Calculated properties

aqueous [Sn(C₆H₄O₂)(H₂O)₂] complex, distorted seesaw, singlet, ligand bound by 2 phenolic O; ligand, in any protonation state: catecholate / ωB97M-V/SMD//B3LYP-D4 with no outer waters / Wiberg bond order from Sn to the ligand's phenolic O 0.55 / Sn–O(water) Wiberg bond order 0.19